DFT results

| crystal | symmetry | system | method | remark | result |
|---|---|---|---|---|---|
| diamond cubic Si | Fd-3m | Te on Si's site next to Te on Si's site, charge +1, spin 1/2, about C3v symmetry, nucleus: Si with 3 Si at 2.33 to 2.35 Å and 1 Te at 2.57 Å, 4.88 Å from the atom with the most spin, mean of 3 alike | PBEsol on HSE06 geometries | probably depends on the cell's size | net spin on the atom (in its Voronoi cell) 0.012 electrons |
| 3C-SiC | - | Si-site Al neighboring the C vacancy (AlSi–VC), 3C polytype, charge 0, spin 1/2, about Cs symmetry, nucleus: C with 4 Si at 1.88 to 1.90 Å, 1.9 Å from the atom with the most spin | r²SCAN on HSE06 geometries | - | net spin on the atom (in its Voronoi cell) 0.019 electrons |
| monoclinic ZrO$_{2}$ | - | Zr-site Os (OsZr), charge 0, spin 1, about C1 symmetry, nucleus: Zr with 7 O at 2.05 to 2.26 Å, 3.19 Å from the atom with the most spin | DD-PBE0 on HSE06 geometries | - | net spin on the atom (in its Voronoi cell) 0.002 electrons |
| bixbyite In2O3 | Ia-3 | F on O's site next to Zn on In's site, charge +1, spin 1/2, on the In site with 6 O at a mean 2.19 Å, about C1 symmetry, nucleus: F with 3 In at 2.18 to 2.35 Å, part of the defect, 3.65 Å from the atom with the most spin | HSE | - | net spin on the atom (in its Voronoi cell) -0.002 electrons; net p spin on the atom (in its PAW sphere) -0.001 electrons |
| sapphire (Al$_{2}$O$_{3}$) | - | Al-site Y neighboring Al-site Y (YAl–YAl), charge -1, spin 1/2, about C1 symmetry, nucleus: O with 3 Al at 1.79 to 1.97 Å and 1 Y at 2.11 Å, 3.25 Å from the atom with the most spin | r²SCAN on HSE06 geometries | - | net spin on the atom (in its Voronoi cell) 0.106 electrons |
| zinc-blende SiGe | - | F interstitial neighboring the O interstitial (F$_{i}$–O$_{i}$), an ordered alloy, charge 0, spin 1/2, about Cs symmetry, nucleus: Si with 4 Ge at 2.38 to 2.40 Å, 2.38 Å from the atom with the most spin | DD-PBE0 on HSE06 geometries | this charge is never the stable one; sensitive to the k-mesh | net spin on the atom (in its Voronoi cell) 0.048 electrons |
| monoclinic HfO$_{2}$ | P2$_{1}$/c | Ir interstitial (Ir$_{i}$), charge 0, spin 1/2, about C1 symmetry, nucleus: Hf with 7 O at 2.09 to 2.27 Å and 1 Ir at 2.55 Å, 2.55 Å from the atom with the most spin | HSE | this charge is never the stable one | net spin on the atom (in its Voronoi cell) 0.065 electrons; net s spin on the atom (in its PAW sphere) 0.001 electrons; net p spin on the atom (in its PAW sphere) 0.003 electrons; net d spin on the atom (in its PAW sphere) 0.051 electrons |
| hexagonal La$_{2}$O$_{3}$ | P$\bar{3}$m1 | La-site Cu (CuLa), charge +2, spin 1, about C1 symmetry, nucleus: La with 7 O at 2.29 to 2.69 Å, 2.67 Å from the atom with the most spin | PBEsol on HSE06 geometries | a lower, rearranged state exists | net spin on the atom (in its Voronoi cell) 0.013 electrons |